{"compound": "triclinic PdC6N4H8Cl2", "space_group": "P-1", "method": "r2SCAN+rVV10 shifted to the HSE06 gap", "direct absorption edge (α = 1 μm⁻¹) [eV]": 4.07, "calculated offset of the absorption onset above the band gap [eV]": 0.35, "direct absorption edge (α = 10 μm⁻¹) [eV]": 5.69, "direct-transition absorption coefficient α(589 nm) [per μm]": 0.00, "ideal solar cell efficiency for a 0.5 μm thick absorber with direct absorption only [%]": 0.1}
{"compound": "trigonal cesium sodium iron hydride (Cs2NaFeH6)", "space_group": "P-3m1", "method": "r2SCAN shifted to the HSE06 gap", "direct absorption edge (α = 1 μm⁻¹) [eV]": 3.96, "calculated offset of the absorption onset above the band gap [eV]": 0.64, "direct absorption edge (α = 10 μm⁻¹) [eV]": 5.72, "direct-transition absorption coefficient α(589 nm) [per μm]": 0.00, "ideal solar cell efficiency for a 0.5 μm thick absorber with direct absorption only [%]": 0.2}
{"compound": "C14H20BN", "space_group": "P21/m", "method": "r2SCAN+rVV10 shifted to the HSE06 gap", "direct absorption edge (α = 1 μm⁻¹) [eV]": 3.77, "calculated offset of the absorption onset above the band gap [eV]": 0.14, "direct absorption edge (α = 10 μm⁻¹) [eV]": 3.86, "direct-transition absorption coefficient α(589 nm) [per μm]": 0.00, "ideal solar cell efficiency for a 0.5 μm thick absorber with direct absorption only [%]": 0.4}
{"compound": "C11H19N4O4P", "space_group": "P-1", "method": "r2SCAN+rVV10 shifted to the HSE06 gap", "direct absorption edge (α = 1 μm⁻¹) [eV]": 5.28, "calculated offset of the absorption onset above the band gap [eV]": 0.02, "direct absorption edge (α = 10 μm⁻¹) [eV]": 5.57, "direct-transition absorption coefficient α(589 nm) [per μm]": 0.00, "ideal solar cell efficiency for a 0.5 μm thick absorber with direct absorption only [%]": 0.0}
{"compound": "tetragonal magnesium tin vanadium oxide (Mg30SnVO32)", "space_group": "P4/mmm", "method": "r2SCAN+U shifted to the HSE06 gap", "direct absorption edge (α = 1 μm⁻¹) [eV]": 3.36, "calculated offset of the absorption onset above the band gap [eV]": 0.39, "direct absorption edge (α = 10 μm⁻¹) [eV]": 3.61, "direct-transition absorption coefficient α(589 nm) [per μm]": 0.00, "ideal solar cell efficiency for a 0.5 μm thick absorber with direct absorption only [%]": 1.7}
{"compound": "monoclinic sodium silver yttrium fluoride (NaAg2YF6)", "space_group": "C2/m", "method": "r2SCAN shifted to the HSE06 gap", "direct absorption edge (α = 1 μm⁻¹) [eV]": 4.95, "calculated offset of the absorption onset above the band gap [eV]": 0.57, "direct absorption edge (α = 10 μm⁻¹) [eV]": 7.34, "direct-transition absorption coefficient α(589 nm) [per μm]": 0.00, "ideal solar cell efficiency for a 0.5 μm thick absorber with direct absorption only [%]": 0.0}
{"compound": "orthorhombic RbOH·H2O", "space_group": "Cmc21", "method": "r2SCAN shifted to the HSE06 gap", "direct absorption edge (α = 1 μm⁻¹) [eV]": 6.45, "calculated offset of the absorption onset above the band gap [eV]": 0.31, "direct absorption edge (α = 10 μm⁻¹) [eV]": 7.57, "direct-transition absorption coefficient α(589 nm) [per μm]": 0.00, "ideal solar cell efficiency for a 0.5 μm thick absorber with direct absorption only [%]": 0.0}
{"compound": "Pb2In(PO4)(P2O7)", "space_group": "P21/c", "method": "r2SCAN shifted to the HSE06 gap", "direct absorption edge (α = 1 μm⁻¹) [eV]": 5.84, "calculated offset of the absorption onset above the band gap [eV]": 0.10, "direct absorption edge (α = 10 μm⁻¹) [eV]": 6.19, "direct-transition absorption coefficient α(589 nm) [per μm]": 0.00, "ideal solar cell efficiency for a 0.5 μm thick absorber with direct absorption only [%]": 0.0}
{"compound": "monoclinic SrCsPS4", "space_group": "P21/m", "method": "r2SCAN+rVV10 shifted to the HSE06 gap", "direct absorption edge (α = 1 μm⁻¹) [eV]": 4.11, "calculated offset of the absorption onset above the band gap [eV]": 0.50, "direct absorption edge (α = 10 μm⁻¹) [eV]": 5.00, "direct-transition absorption coefficient α(589 nm) [per μm]": 0.00, "ideal solar cell efficiency for a 0.5 μm thick absorber with direct absorption only [%]": 0.0}
{"compound": "Sr5Zr3F22", "space_group": "P21212", "method": "r2SCAN shifted to the HSE06 gap", "direct absorption edge (α = 1 μm⁻¹) [eV]": 8.09, "calculated offset of the absorption onset above the band gap [eV]": 0.26, "direct absorption edge (α = 10 μm⁻¹) [eV]": 9.24, "direct-transition absorption coefficient α(589 nm) [per μm]": 0.00, "ideal solar cell efficiency for a 0.5 μm thick absorber with direct absorption only [%]": 0.0}
{"compound": "rhombohedral bismuth nickel titanium oxide (Bi2NiTiO6)", "space_group": "R3", "method": "r2SCAN+U shifted to the HSE06 gap", "direct absorption edge (α = 1 μm⁻¹) [eV]": 3.92, "calculated offset of the absorption onset above the band gap [eV]": 0.16, "direct absorption edge (α = 10 μm⁻¹) [eV]": 4.06, "direct-transition absorption coefficient α(589 nm) [per μm]": 0.00, "ideal solar cell efficiency for a 0.5 μm thick absorber with direct absorption only [%]": 0.1}
{"compound": "orthorhombic ZnAgPS4", "space_group": "Pna21", "method": "r2SCAN shifted to the HSE06 gap", "direct absorption edge (α = 1 μm⁻¹) [eV]": 3.75, "calculated offset of the absorption onset above the band gap [eV]": 0.35, "direct absorption edge (α = 10 μm⁻¹) [eV]": 4.00, "direct-transition absorption coefficient α(589 nm) [per μm]": 0.00, "ideal solar cell efficiency for a 0.5 μm thick absorber with direct absorption only [%]": 0.5}
{"compound": "PrTbH2Cl4", "space_group": "P-6m2", "method": "r2SCAN+rVV10 shifted to the HSE06 gap", "remark": "4f levels left out", "direct absorption edge (α = 1 μm⁻¹) [eV]": 5.09, "calculated offset of the absorption onset above the band gap [eV]": 0.00, "direct absorption edge (α = 10 μm⁻¹) [eV]": 5.49, "direct-transition absorption coefficient α(589 nm) [per μm]": 0.00, "ideal solar cell efficiency for a 0.5 μm thick absorber with direct absorption only [%]": 0.0}
{"compound": "monoclinic sodium neptunium oxide (Na2Np2O7)", "space_group": "P21/c", "method": "r2SCAN shifted to the HSE06 gap", "direct absorption edge (α = 1 μm⁻¹) [eV]": 3.63, "calculated offset of the absorption onset above the band gap [eV]": 0.42, "direct absorption edge (α = 10 μm⁻¹) [eV]": 4.52, "direct-transition absorption coefficient α(589 nm) [per μm]": 0.00, "ideal solar cell efficiency for a 0.5 μm thick absorber with direct absorption only [%]": 0.9}
{"compound": "tetragonal Cs2AsBr5", "space_group": "I4mm", "method": "r2SCAN+rVV10 shifted to the HSE06 gap", "direct absorption edge (α = 1 μm⁻¹) [eV]": 3.59, "calculated offset of the absorption onset above the band gap [eV]": 0.26, "direct absorption edge (α = 10 μm⁻¹) [eV]": 3.63, "direct-transition absorption coefficient α(589 nm) [per μm]": 0.00, "ideal solar cell efficiency for a 0.5 μm thick absorber with direct absorption only [%]": 0.8}
{"compound": "orthorhombic C8H6Br2O", "space_group": "P212121", "method": "r2SCAN+rVV10 shifted to the HSE06 gap", "direct absorption edge (α = 1 μm⁻¹) [eV]": 4.12, "calculated offset of the absorption onset above the band gap [eV]": 0.00, "direct absorption edge (α = 10 μm⁻¹) [eV]": 4.13, "direct-transition absorption coefficient α(589 nm) [per μm]": 0.00, "ideal solar cell efficiency for a 0.5 μm thick absorber with direct absorption only [%]": 0.0}
{"compound": "rhombohedral nickel platinum oxide (NiPtO3)", "space_group": "R-3", "method": "r2SCAN+U shifted to the HSE06 gap", "direct absorption edge (α = 1 μm⁻¹) [eV]": 3.61, "calculated offset of the absorption onset above the band gap [eV]": 0.08, "direct absorption edge (α = 10 μm⁻¹) [eV]": 3.80, "direct-transition absorption coefficient α(589 nm) [per μm]": 0.00, "ideal solar cell efficiency for a 0.5 μm thick absorber with direct absorption only [%]": 0.8}
{"compound": "rhombohedral calcium bismuth tantalum oxide (Ca2BiTaO6)", "space_group": "R-3", "method": "r2SCAN shifted to the HSE06 gap with spin–orbit coupling", "direct absorption edge (α = 1 μm⁻¹) [eV]": 3.09, "calculated offset of the absorption onset above the band gap [eV]": 0.09, "direct absorption edge (α = 10 μm⁻¹) [eV]": 3.41, "direct-transition absorption coefficient α(589 nm) [per μm]": 0.00, "ideal solar cell efficiency for a 0.5 μm thick absorber with direct absorption only [%]": 3.8}
{"compound": "orthorhombic rubidium lutetium cobalt oxide (RbLuCoO3)", "space_group": "Cmcm", "method": "r2SCAN+U shifted to the HSE06 gap", "direct absorption edge (α = 1 μm⁻¹) [eV]": 3.61, "calculated offset of the absorption onset above the band gap [eV]": 0.03, "direct absorption edge (α = 10 μm⁻¹) [eV]": 5.10, "direct-transition absorption coefficient α(589 nm) [per μm]": 0.00, "ideal solar cell efficiency for a 0.5 μm thick absorber with direct absorption only [%]": 0.7}
{"compound": "rhombohedral sodium thallium lead chloride (NaTlPb2Cl6)", "space_group": "R3", "method": "r2SCAN shifted to the HSE06 gap with spin–orbit coupling", "direct absorption edge (α = 1 μm⁻¹) [eV]": 3.20, "calculated offset of the absorption onset above the band gap [eV]": 0.03, "direct absorption edge (α = 10 μm⁻¹) [eV]": 3.77, "direct-transition absorption coefficient α(589 nm) [per μm]": 0.00, "ideal solar cell efficiency for a 0.5 μm thick absorber with direct absorption only [%]": 2.6}
{"compound": "KPbBiCl6", "space_group": "P-31c", "method": "r2SCAN shifted to the HSE06 gap with spin–orbit coupling", "direct absorption edge (α = 1 μm⁻¹) [eV]": 3.62, "calculated offset of the absorption onset above the band gap [eV]": 0.21, "direct absorption edge (α = 10 μm⁻¹) [eV]": 3.84, "direct-transition absorption coefficient α(589 nm) [per μm]": 0.00, "ideal solar cell efficiency for a 0.5 μm thick absorber with direct absorption only [%]": 0.9}
{"compound": "monoclinic gadolinium chromium chloride (GdCrCl6)", "space_group": "C2", "method": "r2SCAN+U+rVV10 shifted to the HSE06 gap", "direct absorption edge (α = 1 μm⁻¹) [eV]": 4.28, "calculated offset of the absorption onset above the band gap [eV]": 0.26, "direct absorption edge (α = 10 μm⁻¹) [eV]": 4.72, "direct-transition absorption coefficient α(589 nm) [per μm]": 0.00, "ideal solar cell efficiency for a 0.5 μm thick absorber with direct absorption only [%]": 0.0}
{"compound": "NaBaBS3", "space_group": "C2/m", "method": "r2SCAN shifted to the HSE06 gap", "direct absorption edge (α = 1 μm⁻¹) [eV]": 3.87, "calculated offset of the absorption onset above the band gap [eV]": 0.62, "direct absorption edge (α = 10 μm⁻¹) [eV]": 4.30, "direct-transition absorption coefficient α(589 nm) [per μm]": 0.00, "ideal solar cell efficiency for a 0.5 μm thick absorber with direct absorption only [%]": 0.4}
{"compound": "triclinic Cu3Mn2F12·12H2O", "space_group": "P-1", "method": "r2SCAN+U shifted to the HSE06 gap", "direct absorption edge (α = 1 μm⁻¹) [eV]": 3.93, "calculated offset of the absorption onset above the band gap [eV]": 0.23, "direct absorption edge (α = 10 μm⁻¹) [eV]": 3.98, "direct-transition absorption coefficient α(589 nm) [per μm]": 0.00, "ideal solar cell efficiency for a 0.5 μm thick absorber with direct absorption only [%]": 0.1}